Simulation summary

TiO(SO4) [C2/c, No. 15], (010)-oriented surface, terminated by 2 O over 2 O and Ti, from the bulk band edges; r²SCAN; electron affinity 5.41 eV
hafnon (HfSiO4), pair made of an O vacancy defect and substitutional N on the O site; r²SCAN (remark: the host may rearrange around N_O–v_O(+6); N_O–v_O(+6) may not be converged); transition level above valence band (+6/+3) -0.39 eV
Mg2Pt3O8 [C2/m, No. 12], substitutional Li on the Mg site; HSE (remark: further charges may be stable); transition level above valence band (0/-1) 0.59 eV; transition level below conduction band (0/-1) 2.45 eV
MgGe(PO4)2(10-1) surface [C2/m, No. 12], terminated by O over 3 O, from the bulk band edges; r²SCAN; electron affinity 4.51 eV
CdZnGe2As4(100) surface [I-4, No. 82], terminated by 2 As over CdZnGe2, from the bulk band edges; HSE; electron affinity 4.36 eV
monoclinic ZrO2 [P21/c, No. 14], pair made of substitutional Ge on the Zr site and substitutional F on the O site; HSE; net spin moment (charge +1) 0 μB; net spin moment (charge -1) 0 μB
RbBaScSi3O9 [P21/c, No. 14], Rb-on-Ba antisite defect, Δμ at the growth limit of lowest defect ΔHf; r2SCAN with HSE06 band edges (remark: further charges may be stable); formation energy with Fermi level in mid gap -0.94 eV
GaAs, pair made of substitutional Sn on the Ga site and substitutional Cu on the Ga site; r²SCAN; transition level above valence band (0/-1) 0.20 eV
AgNTe2(110) surface [Cmmm, No. 65], terminated by a half layer of Te over Ag, pattern: 2 of 2 that end so; r2SCAN+rVV10; tensile surface stress averaged over directions 0.3 N/m
bulk 2H-WSe2, diffusion of Se-site O via Se vacancies, neutral; r²SCAN; migration barrier (within the (0 0 1) plane) 3.49 eV; top of the highest hop in which the guest moves 3.49 eV
monoclinic HfO2, pair made of H at an interstitial site and H at an interstitial site; HSE; binding energy (positive if they attract) (Fermi level at the host's own trapped hole's level) -0.15 eV; binding energy (positive if they attract) (Fermi level at mid-gap) -0.15 eV; binding energy (positive if they attract) (Fermi level at the conduction band's bottom) -0.09 eV; binding energy (positive if they attract) (between neutral defects) 3.82 eV
YMgAl0.762In0.238 [P-62m], random alloy; r²SCAN; formation energy -0.40 eV per atom
cuprite (Cu2O), pair made of substitutional Cl on the O site and substitutional Cl on the O site; HSE; net spin moment (charge +2) 0 μB; net spin moment (charge +1) 1 μB; net spin moment (charge 0) 0 μB; net spin moment (charge -1) 1 μB; net spin moment (charge -2) 0 μB
FeNb3S6(10-10) surface [P6322, No. 182], terminated by FeNb2S4 over FeNb2S4; r²SCAN; work function 4.53 eV
MgCdTe2 [P3m1, No. 156], substitutional Li on the Cd site; HSE (remark: further charges may be stable); transition level above valence band (+1/-1) 0.22 eV; transition level below conduction band (+1/-1) 2.00 eV
TiSe(001) surface [Pnma, No. 62], terminated by Se over Ti; r²SCAN; tensile surface stress averaged over directions -0.1 N/m
BaMg2Pt [Cmcm], (100) surface, ending in BaMg2Pt over BaMg2Pt; r²SCAN; tensile surface stress averaged over directions 0.5 N/m
GeSb2Te4 [R3m]; r2SCAN+rVV10; states at Fermi level with spin-orbit coupling 0.016 per eV per atom
Ca3VN3 [Cmcm, No. 63], self-trapped hole polaron; r²SCAN (remark: no self-trapped carrier was found); trapping energy 0.00 eV
Al2Mo3O12 [Pbcn, No. 60], substitutional Nb on the Mo site, Wyckoff 8d, x = 0.15, y = 0.1, z = 0.38; HSE; transition level above valence band (0/-1) 1.33 eV; transition level below conduction band (0/-1) 3.95 eV
Ge(TeO3)2 [P21/c, No. 14], O vacancy defect, Wyckoff 4e, fractional coordinates (0.19, 0.09, 0.24), defect formation energy minimized over allowed chemical potentials; r2SCAN with HSE06 band edges (remark: further charges may be stable); formation energy with Fermi level in mid gap 1.74 eV
antiperovskite MgCo3C(110) surface, terminated by a half layer of Co over MgCoC; r²SCAN; outer atoms move out from slab middle (Co) -0.12 Å
HfZrO4 [Pc, No. 7], pair made of substitutional Ti on the Hf site and substitutional Mg on the Hf site, ordered alloy; PBE0; binding energy (positive if they attract) (Mg_Hf(-2) + Ti_Hf(0) → Mg_Hf–Ti_Hf(-2)) 0.20 eV; binding energy (positive if they attract) (Mg_Hf(-2) + Ti_Hf(-1) → Mg_Hf–Ti_Hf(-3)) -0.22 eV; binding energy (positive if they attract) (Mg_Hf(-2) + Ti_Hf(-2) → Mg_Hf–Ti_Hf(-4)) -0.52 eV
Cu3NbSeS3(11-20) surface [R3m, No. 160], terminated by a half layer of Cu2S2 over CuNbSeS, from the bulk band edges; HSE; electron affinity 2.99 eV
bulk 2H-MoS2, Cu interstitial migration, +1 charge state; CCSD(T) embedded in RPA+ (remark: The program warned of gap_may_close; The program warned of embedding_orbital_count_uncertain and gap_may_close; this method missed its lab check); migration barrier (within the (0 0 1) plane) 0.51 eV
SrB2S4 [P21/c, No. 14], substitutional Be on the B site, Wyckoff 4e, fractional coordinates (0.47, 0.58, 0.57), defect formation energy minimized over allowed chemical potentials; r2SCAN with HSE06 band edges (remark: further charges may be stable); formation energy with Fermi level in mid gap -0.19 eV
delta-GeS2(101) surface [I41/acd, No. 142], terminated by S over S and Ge; r2SCAN+rVV10; filled surface states above valence top 0.47 eV; empty surface states below conduction bottom 0.26 eV; tensile surface stress averaged over directions 0.0 N/m
inverse spinel Zn2SnO4(110) surface [P4122, No. 91], terminated by a half layer of Zn over ZnO; r²SCAN; surface energy 1.22 J/m²
3R-MoTe2, substitutional N on the Te site, at (0, 0, 0.25), Wyckoff 3a; r2SCAN+rVV10 with HSE06 band edges; transition level above valence band (0/-1) 0.28 eV; transition level below conduction band (0/-1) 0.97 eV
PrErH2Cl4 [P-6m2], Zr on Pr's site, in equilibrium with the phases into which the crystal would decompose; r2SCAN+rVV10 with HSE06 band edges; formation energy with Fermi level in mid gap 1.07 eV
C9H10AgNO2(012) surface [P21, No. 4], terminated by H (out of CNH3) over H, C (out of CH2), C, 2 H, H (out of CH4), C, OH, ONH, a half layer of C, Ag2C2 (out of Ag2C3H2), C2O, CH, CNH2 (out of CNH3) and 2 H, from the bulk band edges; HSE; electron affinity 1.07 eV
CuAlSeS [I212121, No. 24], substitutional F on the S site, Δμ at the growth limit of lowest defect ΔHf; r2SCAN with HSE06 band edges; formation energy with Fermi level in mid gap 1.99 eV